First-principles data

## Si at a Σ = 7 (0001) twist boundary in hcp Ru, one solute atom per 1.33 nm²
PBEsol results
remark: the same calculation in r2SCAN missed its lab check
segregation energy from a substitutional site in bulk Ru (negative if bound) (most stable site): -0.64 eV